ωB97M-V//PBE0-D3(BJ) predicts that the gas-phase reaction BH2Br → BH2 + Br (remark: not checked against measurements) has a reaction enthalpy Δ_rH at T = 298 K of 442.8 kJ mol⁻¹.

PBE0-D3(BJ)//ωB97X-D3(BJ) gives the gas-phase reaction Si(CH3)3(OCH3) + Si(OH)(OSiH3)3 → Si(CH3)3(OSi(OSiH3)3) + CH3OH (second reactant: a molecular model of a lone silanol; surface modeled: silica) (remark: not checked against measurements) an enthalpy change of the reaction at 298 K of -28.2 kJ mol⁻¹.

PBE0-D3(BJ)//ωB97X-D3(BJ) predicts that the gas-phase reaction Hf(CH3O)3Cp + SiH(NH2)3 → HfH(CH3O)3 + Si(NH2)3(cyclo[CHCHCHCHCH]) (second reactant: a molecular model of a hydride on nitride; surface modeled: silicon nitride) (remark: not checked against measurements) has an enthalpy change of the reaction at 298 K of 139.1 kJ mol⁻¹.

ωB97M(2)//PBE0-D3(BJ) gives the gas-phase reaction Al(CH2CHCH2)I2 → Al(CH2CHCH)I + HI (remark: not checked against measurements) a reaction enthalpy Δ_rH at T = 298 K of 229.3 kJ mol⁻¹.

RPBE//PBE0-D3(BJ) gives the gas-phase reaction Pt(CH3)3Cp → Pt(CH3)Cp + C2H6 (remark: not checked against measurements; a ground state's spin is unsure) a reaction enthalpy Δ_rH at T = 298 K of 34.0 kJ mol⁻¹.

PBE0-D3(BJ) gives the gas-phase reaction TiCl4 + H2O → TiCl3(OH) + HCl (remark: not checked against measurements) a reaction enthalpy ΔH_r at T = 298 K of 13.2 kJ mol⁻¹ and a ΔS_rxn at 298 K and 1 bar of 28 J/(mol K).

PBE0-D3(BJ) gives the gas-phase reaction Te(nPr)2 → TeH(nPr) + propene (remark: not checked against measurements) a reaction enthalpy ΔH_r at T = 298 K of 97.3 kJ mol⁻¹ and a ΔS_rxn at 298 K and 1 bar of 180 J/(mol K).

r²SCAN-D4//PBE0-D3(BJ) predicts that the gas-phase reaction SbH2(OiPr) → SbH2(OH) + propene (remark: not checked against measurements) has a reaction enthalpy ΔH_r at T = 298 K of 68.3 kJ mol⁻¹.

ωB97M(2)//PBE0-D3(BJ) predicts that the gas-phase reaction Ga(iBu)Cl2 → GaHCl2 + Me2C=CH2 (remark: not checked against measurements) has a reaction enthalpy ΔH_r at T = 298 K of 111.8 kJ mol⁻¹.

ωB97M-V//ωB97X-D3(BJ) predicts that the gas-phase abstraction Mo(N(CH3)2)4 + H → Mo(CH3NCH2)(N(CH3)2)3 + H2 (remark: this method missed its lab check on transition metals' reaction enthalpies) has an enthalpy change of the reaction at 298 K of -130.8 kJ mol⁻¹, a reaction free energy ΔG at 100 °C and 1 bar of -140.1 kJ mol⁻¹, a reaction free energy ΔG at 200 °C and 1 bar of -143.2 kJ mol⁻¹, a reaction free energy ΔG at 300 °C and 1 bar of -146.4 kJ mol⁻¹ and a reaction free energy ΔG at 400 °C and 1 bar of -149.8 kJ mol⁻¹.

PBE0-D3(BJ) gives the gas-phase reaction MoCl5 + H2O → MoCl4(OH) + HCl (remark: not checked against measurements) a reaction enthalpy ΔH_r at T = 298 K of 1.1 kJ mol⁻¹ and a ΔS_rxn at 298 K and 1 bar of 11 J/(mol K).

ωB97M(2)//PBE0-D3(BJ) predicts that the gas-phase reaction Si3H8 + NH3 → SiH(SiH3)2(NH2) + H2 has a reaction enthalpy ΔH_r at T = 298 K of -20.9 kJ mol⁻¹.

ωB97M(2)//PBE0-D3(BJ) gives the gas-phase reaction Rh(iPr-amd)3 + H2 → RhH(iPr-amd)2 + HiPr-amd (iPr-amd: N,N'-diisopropylacetamidinato) (remark: not checked against measurements) a reaction enthalpy ΔH_r at T = 298 K of 79.8 kJ mol⁻¹.

CCSD(T)//PBE0-D3(BJ) predicts that the gas-phase reaction VO(OiPr)3 → V(O)H(OiPr)2 + Me2CO (remark: not checked against measurements) has a reaction enthalpy ΔH_r at T = 298 K of 183.3 kJ mol⁻¹.

r²SCAN-D4//ωB97X-D3(BJ) gives H + RhCl3 → HCl + RhCl2 (abstraction, gas phase) (remark: the same calculation in ωB97M-V missed its lab check on transition metals' reaction enthalpies; a ground state's spin is unsure) an enthalpy change of the reaction at 298 K of -203.7 kJ mol⁻¹.

CCSD(T)//ωB97X-D3(BJ) predicts that the gas-phase reaction between WO2Cl2 and SiF2 yielding the insertion product WO2(SiClF2)Cl (remark: the same calculation in ωB97M-V missed its lab check on transition metals' reaction enthalpies; a species has a lower, rearranged form) has an enthalpy change of the reaction at 298 K of -102.2 kJ mol⁻¹.

PBE0-D3(BJ) predicts that the gas-phase reaction SiCl3(NHtBu) → SiCl3(NH2) + Me2C=CH2 (remark: not checked against measurements) has a reaction enthalpy ΔH_r at T = 298 K of 73.5 kJ mol⁻¹ and a ΔS_rxn at 298 K and 1 bar of 190 J/(mol K).

PBE0-D3(BJ) predicts that the gas-phase reaction Co(tmeda)Cl2 → Co(CH3N(CH2)CH2CH2N(CH3)CH3)Cl + HCl (tmeda: tetramethylethylenediamine) (remark: not checked against measurements; a ground state's spin is unsure) has a reaction enthalpy Δ_rH at T = 298 K of 261.2 kJ mol⁻¹ and a ΔS_rxn (298 K, 1 bar) of 150 J/(mol K).

ωB97M-V//ωB97X-D3(BJ) predicts that the exchange reaction IrF6(g) + AlCl3(g) → IrClF5(g) + AlCl2F(g) (remark: not checked against measurements; strong spin-orbit coupling is left out) has an enthalpy change of the reaction at 298 K of -53.5 kJ mol⁻¹, a reaction free energy ΔG at 100 °C and 1 bar of -62.6 kJ mol⁻¹, a reaction free energy ΔG at 200 °C and 1 bar of -65.1 kJ mol⁻¹, a reaction free energy ΔG at 300 °C and 1 bar of -67.7 kJ mol⁻¹ and a reaction free energy ΔG at 400 °C and 1 bar of -70.2 kJ mol⁻¹.

PW6B95-D3(BJ)//ωB97X-D3(BJ) predicts that the gas-phase ligand exchange SiH3N(CH3)2 + SiCl4 → SiH2ClN(CH3)2 + SiHCl3 (remark: not checked against measurements) has an enthalpy change of the reaction at 298 K of -27.1 kJ mol⁻¹.

r²SCAN-D4//PBE0-D3(BJ) predicts that the gas-phase reaction SnMe3(NEtMe) → SnMe3(NHMe) + C2H4 (remark: not checked against measurements) has a reaction enthalpy ΔH_r at T = 298 K of 84.0 kJ mol⁻¹.

r²SCAN+rVV10//PBE0-D3(BJ) gives the gas-phase reaction SiF(CH3)3 → SiF(CH3)2 + CH3 (remark: not checked against measurements) a reaction enthalpy Δ_rH at T = 298 K of 369.8 kJ mol⁻¹.

optB88-vdW//PBE0-D3(BJ) predicts that the gas-phase reaction Al(CH3O)I2 → Al(CH3O)I + I (remark: not checked against measurements) has a reaction enthalpy Δ_rH at T = 298 K of 310.1 kJ mol⁻¹.

ωB97M-V//PBE0-D3(BJ) gives the gas-phase reaction cyclo[CH(CH3)CH2CH2CH2CH2] → cyclo[CH2CH2CH2CH2CH] + CH3 a reaction enthalpy Δ_rH at T = 298 K of 360.3 kJ mol⁻¹.